{"formula": "manganese sulfide (MnS)", "sg": "#166", "xc": "r2SCAN+rVV10", "volumetric mass density [g cm⁻³]": 3.45, "cohesive energy [eV atom⁻¹]": 4.29, "experiment": "MnS (cubic): density = 3.99 g/cm³ (298 K); MnS (phase not stated): cohesive energy = 185 kcal/mol, or 4.01 eV per atom (four-coordinate structure)"}